Compound, Symmetry, Functional, Result
Hf4PdGe4, Pnma, r2SCAN, mean formation energy of a set of vacancies 1.09 eV
TaNb2Re3, Pm, r2SCAN, cell volume per atom 16 Å3/atom
LiZn4Ga, P21/m, r2SCAN+rVV10, particle elongation (Gibbs–Wulff construction) 1.01; degree of flatness of the equilibrium particle shape 1.19; fractional area of the dominant set of symmetry-equivalent faces on the Wulff polyhedron 24 %; Wulff-shape surface energy Σγ_hkl A_hkl/ΣA_hkl 0.87 J m-2; ΔE_f (5 nm particle) -0.009 eV/atom; Wulff shape sphericity Ψ 0.92
Ti4Au8N3, P-3m1, r2SCAN, K_0 177 GPa